DFT results

Q: What does DFT (PBEsol) give for Cd3SeTe2(100) in I-4m2, No. 119 (4.5 Å film)?
A: The electron affinity is 3.63 eV.

Q: What does SCAN give for Cs6O2ICl(11-20) in P-6m2, No. 187 (12.2 Å film) (remark: doubtful: it includes the strain energy of another functional's geometry)?
A: The surface energy is 0.10 J/m².

Q: What does mBJ give for CdGa2S4 (cadmium thiogallate) in C2, No. 5?
A: The calculated band gap is 3.53 eV.
Measurements on CdGa2S4 (I-4) find a band gap of 3.4 eV (indirect, optical absorption).

Task: estimate the DFT (PBE) result for MoSiC2 in P63mc, No. 186 (remark: without LO-TO splitting).
Answer: highest zone-center phonon frequency 761 cm⁻¹

Q: What does DFT (PBE) give for AgSe in F-43m, No. 216?
A: The density of states within about 0.2 eV of the Fermi level is 0.860 states/eV per atom and the mean Fermi velocity is 5.198 10⁵ m/s.

Task: estimate the r2SCAN+SOC result for the (001) surface of ThB12 in Fm-3m (7.6 Å film).
Answer: density of states within about 0.2 eV of the Fermi level 0.376 states/eV per atom

Q: What does DFT (PBEsol) give for Ba2BiTaO6 in C2/m?
A: The shortest distance between two atoms is 1.989 Å.

Task: estimate the DFT (PBE) result for 2H-silver(11-20) (8.8 Å film).
Answer: work function 4.14 eV
In the lab, Ag (Fm-3m) shows a work function of 4.46 eV.

Task: estimate the DFT-LDA result for a neutral Al vacancy (site 1 of 3) in Ga4Al3As7 in Cm, No. 8 (42-atom cell) (remark: doubtful).
Answer: net spin moment of the cell 0.154 μB and largest spin moment on one atom 0.057 μB

Q: What does DFT (PBEsol) give for InScO3(11-20) in R3c, No. 161 (5.4 Å film)?
A: The surface energy is 1.26 J/m².

Q: What does DFT (PBEsol) give for ordered PbS0.5Se0.5(110) in P4/mmm, No. 123 (6.0 Å film)?
A: The surface energy is 0.18 J/m².

Task: estimate the MS2 result for Cd5S3Se2 in R3m.
Answer: calculated band gap 0.97 eV